Simulation summary

Within DFT (PBEsol), Cs2Mg2SnTe4 (C2/m) is found to have a calculated minimum direct band gap of 1.476 eV.

tetragonal Li2MgSiSe4 (I-4) was studied in DFT (PBEsol) (remark: doubtful), where its m_h* (harmonic average over directions) equals 1.043 m_0.

Y2LiSi2 (P4/mbm) (on the lattice of Y2IrSi2) was studied in AM05 (remark: doubtful), where its density of states within about 0.2 eV of the Fermi energy equals 0.488 states/eV per atom.

wurtzite BeSe (P63mc) ((11-20) plane strained biaxially by +1.5%) was studied in DFT (PBEsol), where its mean atomic volume equals 17.2 Å^3/atom.